Calculated properties

1. CsGeSeS2 (P1): DFT (PBEsol) (remark: doubtful) hole mass (harmonic mean over directions) 1.121 m_e
2. TiPtNiZn (I-4m2): DFT (PBEsol) (remark: without LO-TO splitting) highest zone-center phonon frequency 280 cm⁻¹